DFT results

Pd6InBi2(10-10) surface in No. 189, 13.0 Å thick film
functional: r2SCAN
calculated electronic band gap: 0.00 eV

Co3Pt4Ni2 in No. 12
functional: PBEsol+DMFT
calculated electronic band gap: 0.00 eV

RuCoCu(10-10) surface in No. 164, 8.9 Å thick film
functional: PBEsol
workfunction: 4.76 eV

TiVS4 in No. 109
functional: MS-PBEl
remark: doubtful: it includes the strain energy of another functional's geometry
TiS2–VS2 mixing energy (P42/mnm endmembers as reference): 22.66 meV per atom

PtNiSi(001) surface in No. 129, 12.0 Å thick film
functional: r²SCAN+rVV10
surface energy γ: 2.17 J/m^2

MgMnSi(100) surface in No. 129, 3.8 Å thick film
functional: PBEsol
workfunction: 4.21 eV

Cs3CoCl5 in No. 140, substitutional Br on the Cl site (next to 1 Co), 1/20 substitution
functional: PBEsol+DMFT
largest long-lived d-shell local moment in the paramagnetic state: 2.882 μB
maximum instantaneous local moment of a d shell: 2.903 μB

Hf2SnS6 in P-31m
functional: r²SCAN+D3(BJ)
volume: 22.8 Å^3/atom

BaCaZnIn in No. 216, neutral Ba-on-Ca antisite, 32-atom supercell, referenced to the pure elements
functional: HSE06
remark: doubtful: it includes the strain energy of another functional's geometry
formation energy E_f: 0.35 eV

ScCu3Ga2 in No. 194
functional: HSE06
N(E) within ~0.4 eV of EF: 0.293 states/eV per atom

FePd4Pt4 in No. 12
functional: PBEsol
a: 8.665 Å
b: 3.880 Å
c-axis lattice parameter: 8.174 Å
density: 16.06 g/cc
⟨dNN⟩: 2.687 Å
β angle of the conventional unit cell: 108.3 degrees

Ag2CuAl4(010) surface in No. 44, 9.6 Å thick film
functional: PET-OMat-S (machine-learned potential)
surface energy γ: 0.94 J/m^2

Y6GeTe3Se2 in C2/m
functional: PBEsol
remark: without LO-TO splitting
highest Γ-point phonon frequency: 221 cm⁻¹

B2 NiAl in Pm-3m, Ir substituting for Ni, 1 in 16
functional: r2SCAN
a: 2.874 Å
average distance from the dopant site to its 8 nearest neighbors: 2.539 Å
atomic volume change ΔΩ/Ω0: 1.160 %

Bi4S3Te3 in Cm, neutral Te-on-Bi antisite (site 3 of 4), 30-atom cell
functional: LDA
remark: doubtful
cell spin magnetic moment: 0.457 μB
maximum atom-resolved spin moment: 0.074 μB

Cu3InSe4 in No. 121
functional: SevenNet-0 (machine-learned potential)
Voigt–Reuss–Hill shear modulus: 12.63 GPa
Young's modulus E in the Hill approximation: 35.35 GPa
elastic tensor component C11: 67.85 GPa
elastic tensor component C12: 54.84 GPa
elastic tensor component C13: 53.92 GPa
elastic tensor component C33: 67.21 GPa

Cr12FeRu2 in I4/m
functional: PBEsol
ΔHf: 0.07 eV per atom

SrCaSn(110) surface in No. 216, 10.9 Å thick film
functional: HSE06
⟨dNN⟩: 3.280 Å
film thickness (nucleus to nucleus): 8.499 Å
minimum interatomic distance: 3.219 Å

MgZn3S4 in No. 121, substitutional Au on the Mg site, 1/4 substitution
functional: r2SCAN
remark: doubtful
cell spin magnetic moment: 0.329 μB
maximum atom-resolved spin moment: 0.089 μB

Nb6RuIn in No. 200, substitutional Cu on the Ru site, 1/4 substitution
functional: mBEEF
remark: doubtful: it includes the strain energy of another functional's geometry
substitution energy E_sub: 1.56 eV

Pt4Pd3Sb in I4/mmm, (100) surface, 4.0 Å film
functional: PET-OMat-S (machine-learned potential)
surface energy γ: 1.45 J/m^2

15R-ZnS in R3m
functional: HSE06
calculated widest band gap in the vicinity of the Fermi level: 3.450 eV
calculated ε(lowest unoccupied) − ε(highest occupied): 3.450 eV
observed: ZnS (phase not stated): band gap = 3.67 eV

CsYMnBr6 in No. 149
functional: LDA+U+SOC
maximum atom-resolved spin moment: 4.563 μB
maximum absolute site-resolved orbital moment m_orb: 0.006 μB

Ba2AgZn3Sn4 in No. 115, neutral Sn vacancy (site 3 of 3), 30-atom supercell, referenced to the pure elements
functional: HSE06
remark: doubtful: it includes the strain energy of another functional's geometry
formation energy E_f: 1.75 eV